[r²SCAN] Ba3NF3 (space group P21/m): electron density of states mass = 1.4 m_e, effective density of conduction states at 300 K = 4.3e+19 per cm³, distance to the next conduction band = 0.04 eV, hole mass = 4.5 m_e, hole density of states mass = 8.2 m_e, effective density of valence states at 300 K = 5.9e+20 per cm³
[r²SCAN] Fr2NaPbF6 (space group Fm-3m): electron density of states mass = 2.4 m_e, effective density of conduction states at 300 K = 9.3e+19 per cm³, hole mass = 6.6 m_e, hole density of states mass = 6.3 m_e, effective density of valence states at 300 K = 4e+20 per cm³, distance to the next valence band of its spin = 2.64 eV
[r²SCAN+U] PbMnO3 (space group C2/c): electron density of states mass = 8.8 m_e, effective density of conduction states at 300 K = 6.5e+20 per cm³, distance to the next conduction band of its spin = 0.03 eV, hole mass = 1.7 m_e, hole density of states mass = 3.5 m_e, effective density of valence states at 300 K = 1.6e+20 per cm³
[r²SCAN] Li3Sc3ZrS8 (space group R-3m): electron density of states mass = 0.85 m_e, effective density of conduction states at 300 K = 2e+19 per cm³, distance to the next conduction band = 0.04 eV, hole mass = 0.80 m_e, hole density of states mass = 2.3 m_e, effective density of valence states at 300 K = 8.5e+19 per cm³
[r²SCAN+U] NaFe(PO4)F (space group C2/c): electron density of states mass = 38 m_e, effective density of conduction states at 300 K = 5.9e+21 per cm³, distance to the next conduction band of its spin = 0.00 eV, hole mass = 2.3 m_e, hole density of states mass = 2.3 m_e, effective density of valence states at 300 K = 8.5e+19 per cm³
[r²SCAN+rVV10] NaCe5Te8 (space group I-4): electron density of states mass = 21 m_e, effective density of conduction states at 300 K = 2.4e+21 per cm³, distance to the next conduction band of its spin = 0.00 eV, distance to the conduction bottom of the other spin = 0.00 eV, hole density of states mass = 19 m_e, effective density of valence states at 300 K = 2.1e+21 per cm³
[r²SCAN+rVV10] Sr2ZnSnSe5 (space group Cmc21): electron density of states mass = 0.17 m_e, effective density of conduction states at 300 K = 1.7e+18 per cm³, distance to the next conduction band = 0.62 eV, hole mass = 0.49 m_e, hole density of states mass = 0.68 m_e, effective density of valence states at 300 K = 1.4e+19 per cm³
[r²SCAN] CuGa5S8 (space group P-42m): electron density of states mass = 0.24 m_e, effective density of conduction states at 300 K = 3e+18 per cm³, distance to the next conduction band = 0.56 eV, hole mass = 1.9 m_e, hole density of states mass = 5.7 m_e, effective density of valence states at 300 K = 3.4e+20 per cm³
[r²SCAN+U] bismuth nickel oxide (BiNiO3) (space group R3): electron density of states mass = 1.8 m_e, effective density of conduction states at 300 K = 5.8e+19 per cm³, distance to the next conduction band of its spin = 2.37 eV, distance to the conduction bottom of the other spin = 0.01 eV, hole mass = 2.8 m_e, hole density of states mass = 5.1 m_e
[r²SCAN+rVV10] RbNpCl4 (space group C2/c): electron density of states mass = 1.1 m_e, effective density of conduction states at 300 K = 2.9e+19 per cm³, distance to the next conduction band of its spin = 0.77 eV, distance to the conduction bottom of the other spin = 1.09 eV, hole mass = 0.93 m_e, hole density of states mass = 4.0 m_e
[r²SCAN] CuGaW2O8 (space group C2/c): electron density of states mass = 2.5 m_e, effective density of conduction states at 300 K = 9.7e+19 per cm³, distance to the next conduction band = 0.26 eV, hole mass = 5.0 m_e, hole density of states mass = 7.2 m_e, effective density of valence states at 300 K = 4.9e+20 per cm³
[r²SCAN+U+rVV10] K3MoCl6 (space group P21/c): electron density of states mass = 4.6 m_e, effective density of conduction states at 300 K = 2.5e+20 per cm³, distance to the next conduction band of its spin = 0.06 eV, hole mass = 14 m_e, hole density of states mass = 7.5 m_e, effective density of valence states at 300 K = 5.2e+20 per cm³
[r²SCAN+rVV10] Ba2HfSe3S (space group Immm): electron density of states mass = 0.87 m_e, effective density of conduction states at 300 K = 2e+19 per cm³, distance to the next conduction band = 0.77 eV, hole mass = 0.87 m_e, hole density of states mass = 2.3 m_e, effective density of valence states at 300 K = 8.5e+19 per cm³
[r²SCAN+U+rVV10] TlGeVI6 (space group P312): electron density of states mass = 4.9 m_e, effective density of conduction states at 300 K = 2.7e+20 per cm³, distance to the next conduction band of its spin = 2.19 eV, hole mass = 3.7 m_e, hole density of states mass = 3.8 m_e, effective density of valence states at 300 K = 1.9e+20 per cm³
[r²SCAN] MnSc2HfS6 (space group R3): electron density of states mass = 6.1 m_e, effective density of conduction states at 300 K = 3.8e+20 per cm³, distance to the next conduction band of its spin = 0.02 eV, hole mass = 3.3 m_e, hole density of states mass = 4.7 m_e, effective density of valence states at 300 K = 2.6e+20 per cm³
[r²SCAN] La2MoO6 (space group I-42m): electron density of states mass = 9.2 m_e, effective density of conduction states at 300 K = 7e+20 per cm³, distance to the next conduction band = 0.01 eV, hole mass = 2.6 m_e, hole density of states mass = 9.4 m_e, effective density of valence states at 300 K = 7.2e+20 per cm³
[r²SCAN] CsCu3O2 (space group P-3m1): electron density of states mass = 2.0 m_e, effective density of conduction states at 300 K = 6.8e+19 per cm³, distance to the next conduction band = 0.77 eV, hole mass = 1.2 m_e, hole density of states mass = 2.7 m_e, effective density of valence states at 300 K = 1.1e+20 per cm³
[r²SCAN] Th3MoN6 (space group Cmc21): electron density of states mass = 5.4 m_e, effective density of conduction states at 300 K = 3.1e+20 per cm³, distance to the next conduction band = 0.00 eV, hole mass = 2.0 m_e, hole density of states mass = 3.8 m_e, effective density of valence states at 300 K = 1.9e+20 per cm³
[r²SCAN] Pr2TiO5 (space group Pnma): electron density of states mass = 4.8 m_e, effective density of conduction states at 300 K = 2.6e+20 per cm³, distance to the next conduction band = 0.00 eV, hole mass = 2.8 m_e, hole density of states mass = 8.3 m_e, effective density of valence states at 300 K = 6e+20 per cm³
[r²SCAN+rVV10] Tl2HgNpBr6 (space group R3): electron density of states mass = 14 m_e, effective density of conduction states at 300 K = 1.3e+21 per cm³, distance to the next conduction band of its spin = 0.00 eV, distance to the conduction bottom of the other spin = 0.58 eV, hole mass = 2.0 m_e, hole density of states mass = 1.6 m_e
[r²SCAN+rVV10] KBN2H6 (space group P21): electron density of states mass = 2.2 m_e, effective density of conduction states at 300 K = 8.3e+19 per cm³, distance to the next conduction band = 0.55 eV, hole mass = 6.2 m_e, hole density of states mass = 9.5 m_e, effective density of valence states at 300 K = 7.3e+20 per cm³
[r²SCAN+rVV10] RbLi2SbS4 (space group I-42m): electron density of states mass = 0.71 m_e, effective density of conduction states at 300 K = 1.5e+19 per cm³, distance to the next conduction band = 1.67 eV, hole mass = 2.8 m_e, hole density of states mass = 4.3 m_e, effective density of valence states at 300 K = 2.3e+20 per cm³
[r²SCAN+U] Ca2CoPoO6 (space group P21/c): electron density of states mass = 0.73 m_e, effective density of conduction states at 300 K = 1.6e+19 per cm³, distance to the next conduction band of its spin = 0.81 eV, hole mass = 2.3 m_e, hole density of states mass = 2.9 m_e, effective density of valence states at 300 K = 1.3e+20 per cm³
[r²SCAN] SrMnSn (space group P4/nmm): electron density of states mass = 0.42 m_e, effective density of conduction states at 300 K = 6.9e+18 per cm³, distance to the next conduction band of its spin = 0.00 eV, hole mass = 0.34 m_e, hole density of states mass = 1.2 m_e, effective density of valence states at 300 K = 3.3e+19 per cm³